DFT results

compound	space group	case	method	theoretical band gap [eV]
Rb$_{2}$Te$_{5}$(110) slab	C2/m	13.5 Å thick layer	sX-LDA	1.11